| Compound | Symmetry | Functional | Work function [eV] |
|---|---|---|---|
| VReSi₄(1 0 2) | P2₁/m | DFT (r2SCAN) | 4.59 |
| CsCl-type LaTl(2 1 1) | Pm-3m | r2SCAN+rVV10 | 3.04 |